Computed values

Q: What does r2SCAN meta-GGA give for ZnO (space group P6_3mc) doped with 5.9×10²⁰ cm⁻³ of Nb replacing 1.39% of the Zn atoms (neutral dopants in periodic images, cell of undoped host at r2SCAN, C$_s$, no SOC) (remark: not checked against measurements; another form is close in energy, and other methods may prefer it)?
A: The energy shift on doping of the lowest component of the split valence band maximum in the majority-spin channel is -0.296 eV, the spectral weight (SW) of the lowest-energy majority-spin level arising from VBM splitting is 16 %, the doping-induced energy shift of the second-lowest VBM sublevel, majority spin is 0.051 eV and the majority-spin spectral weight of the second-lowest VBM sublevel is 74 %.

Task: estimate the TASK on r²SCAN geometries result for P63mc ZnO containing 2.6×10²¹ cm⁻³ of Bi_Zn substitutional defects (6.25% of Zn sites) (neutral dopants on a regular lattice, r2SCAN cell of the dopant-free crystal, SOC off) (remark: not checked against measurements).
Answer: change in energy with doping of the lowest level arising from valence band edge splitting -0.577 eV, share of the valence-band-edge spectral weight in the lowest split level 10 %, change in energy with doping of the next-to-lowest level arising from valence band edge splitting 0.055 eV and SW of the 2nd-lowest VBM sublevel 77 %

Task: estimate the HSE06 on r²SCAN geometries result for 3C-SiC (F-43m) with Zn on 6.25% of the Si sites (3.0×10²¹ cm⁻³) (periodic array of neutral dopants, at the undoped r2SCAN lattice, no spin-orbit coupling) (remark: not checked against measurements; its carriers are neither clearly free nor bound; the valence band edge is ill-defined).
Answer: energy of the lowest minority-spin VBM-derived level relative to the undoped VBM -0.407 eV, minority-spin spectral weight of the lowest level of the split valence band edge 51 %, shift of the second-lowest minority-spin VBM-derived level upon doping 1.082 eV and spectral weight of the second-lowest VBM-derived level (minority spin) 43 %

Q: What does LAK on r²SCAN geometries give for monoclinic Ga$_2$O$_3$ (β phase, C2/m) with a substitutional As density of 6.3×10²⁰/cm³ (1.67% of the Ga lattice sites) (neutral impurity under periodic boundary conditions, site surrounded by 6 O, site-symmetry group m (C$_s$), cell held at the undoped r2SCAN lattice, without spin-orbit coupling) (remark: not checked against measurements; another form is close in energy, and other methods may prefer it)?
A: The change in energy with doping of the lowest level arising from valence band edge splitting is -0.119 eV, the share of the valence-band-edge spectral weight in the lowest split level is 10 %, the change in energy with doping of the next-to-lowest level arising from valence band edge splitting is -0.004 eV and the SW of the 2nd-lowest VBM sublevel is 87 %.

Task: estimate the HSE06 on r²SCAN geometries result for germanium (space group Fd-3m) with a substitutional titanium concentration of 1.4×10²¹ atoms/cm³ (3.12 at.%) (periodic dopants in the neutral charge state, undoped r2SCAN lattice vectors, spin-orbit effects omitted, bottom of the conduction band taken at L) (remark: not checked against measurements).
Answer: change in energy with doping of the lowest level arising from valence band edge splitting -0.295 eV, share of the valence-band-edge spectral weight in the lowest split level 79 %, change in energy with doping of the next-to-lowest level arising from valence band edge splitting 2.135 eV and SW of the 2nd-lowest VBM sublevel 11 %

Task: estimate the r2SCAN meta-GGA result for Zn-substituted 3C-SiC (F-43m, 1.56% of the C sublattice, dopant concentration 7.6×10²⁰ cm⁻³) (neutral dopants on a regular lattice, r2SCAN cell of the dopant-free crystal, SOC off) (remark: not checked against measurements).
Answer: energy shift on doping of the lowest component of the split valence band maximum in the majority-spin channel -0.108 eV, spectral weight (SW) of the lowest-energy majority-spin level arising from VBM splitting 86 %, doping-induced energy shift of the second-lowest VBM sublevel, majority spin 1.402 eV and majority-spin spectral weight of the second-lowest VBM sublevel 10 %

Q: What does LAK on r²SCAN geometries give for C_B-doped cubic BN (F-43m) at 3.12% B-site occupancy (2.7×10^21 cm^-3) (periodically repeated neutral impurity with 3m point symmetry, at the pure host's r2SCAN lattice constants, SOC not included) (remark: not checked against measurements; the valence band edge is ill-defined)?
A: The energy of the lowest minority-spin VBM-derived level relative to the undoped VBM is -0.912 eV, the minority-spin spectral weight of the lowest level of the split valence band edge is 10 %, the shift of the second-lowest minority-spin VBM-derived level upon doping is -0.065 eV, the spectral weight of the second-lowest VBM-derived level (minority spin) is 65 %, the shift on doping of the third-lowest level into which the valence band edge splits, minority spin is 0.520 eV and the spectral weight of the third-lowest level into which the valence band edge splits, minority spin is 23 %.

Task: estimate the LAK on r²SCAN geometries result for H-substituted In$_2$O$_3$ (Ia-3, 1.04% of O atoms replaced, dopant density 4.8×10²⁰ cm⁻³) (neutral dopants on a regular lattice, r2SCAN cell of the dopant-free crystal, SOC off) (remark: not checked against measurements).
Answer: change in energy with doping of the lowest level arising from valence band edge splitting -0.141 eV, share of the valence-band-edge spectral weight in the lowest split level 8 %, change in energy with doping of the next-to-lowest level arising from valence band edge splitting -0.002 eV and SW of the 2nd-lowest VBM sublevel 90 %

Task: estimate the TASK on r²SCAN geometries result for mercury-doped InP (F-43m) with a dopant concentration of 3.1×10²⁰ atoms/cm³ (1.56% of the indium replaced) (periodic doping, neutral charge state, lattice vectors held at pristine r2SCAN+rVV10 values, SOC off) (remark: not checked against measurements).
Answer: change in energy with doping of the lowest level arising from valence band edge splitting -0.346 eV, share of the valence-band-edge spectral weight in the lowest split level 10 %, change in energy with doping of the next-to-lowest level arising from valence band edge splitting 0.088 eV and SW of the 2nd-lowest VBM sublevel 89 %

Q: What does LAK on r²SCAN geometries give for substitutionally Ta-doped Zn$_2$SnO$_4$ (P$_{4122}$) (12.5% of Zn sites, 3.1×10²¹ cm⁻³) (neutral impurity under periodic boundary conditions, site surrounded by 6 O, site-symmetry group 1, cell held at the undoped r2SCAN lattice, without spin-orbit coupling) (remark: not checked against measurements; its carriers are neither clearly free nor bound)?
A: The energy shift on doping of the lowest component of the split valence band maximum in the majority-spin channel is -0.235 eV, the spectral weight (SW) of the lowest-energy majority-spin level arising from VBM splitting is 13 %, the doping-induced energy shift of the second-lowest VBM sublevel, majority spin is -0.093 eV, the majority-spin spectral weight of the second-lowest VBM sublevel is 15 %, the majority-spin doping shift of the third-lowest VBM split level is -0.023 eV and the spectral weight of the third-lowest level into which the valence band edge splits, majority spin is 35 %.

Q: What does TASK on r²SCAN+rVV10 geometries give for 2H-WS2 (P63/mmc) with Sn on 4.17% of the W sites (7.7×10²⁰ cm⁻³) (bulk layered crystal, periodic array of neutral dopants, at the undoped r2SCAN+rVV10 lattice, no spin-orbit coupling) (remark: not checked against measurements; its carriers are neither clearly free nor bound; the valence band edge is ill-defined)?
A: The change in energy with doping of the lowest level arising from valence band edge splitting is -0.569 eV, the share of the valence-band-edge spectral weight in the lowest split level is 10 %, the change in energy with doping of the next-to-lowest level arising from valence band edge splitting is -0.039 eV and the SW of the 2nd-lowest VBM sublevel is 80 %.

Q: What does HSE06 on r²SCAN geometries give for germanium (space group Fd-3m) with a substitutional oxygen concentration of 1.4×10²¹ atoms/cm³ (3.12 at.%) (periodic array of neutral dopants, at the undoped r2SCAN lattice, site symmetry mm2, no spin-orbit coupling, conduction band edge taken at L) (remark: not checked against measurements; the host is distorted throughout the cell; another form is close in energy, and other methods may prefer it; its carriers are neither clearly free nor bound; the valence band edge is ill-defined)?
A: The change in energy with doping of the lowest level arising from valence band edge splitting is -0.463 eV, the share of the valence-band-edge spectral weight in the lowest split level is 13 %, the change in energy with doping of the next-to-lowest level arising from valence band edge splitting is -0.381 eV, the SW of the 2nd-lowest VBM sublevel is 25 %, the third-lowest valence band edge sublevel shift on doping is 0.044 eV and the spectral weight of the third-lowest VBM-derived level is 25 %.

Task: estimate the LAK on r²SCAN geometries result for Zn2SnO4 (P4122) with Ce on 6.25% of the Zn sites (1.5×10²¹ cm⁻³) (periodic array of neutral dopants, site beside 4 O, at the undoped r2SCAN lattice, site symmetry 2, no spin-orbit coupling) (remark: not checked against measurements).
Answer: energy of the lowest minority-spin VBM-derived level relative to the undoped VBM -0.168 eV, minority-spin spectral weight of the lowest level of the split valence band edge 18 %, shift of the second-lowest minority-spin VBM-derived level upon doping -0.102 eV, spectral weight of the second-lowest VBM-derived level (minority spin) 17 %, shift on doping of the third-lowest level into which the valence band edge splits, minority spin -0.008 eV and spectral weight of the third-lowest level into which the valence band edge splits, minority spin 55 %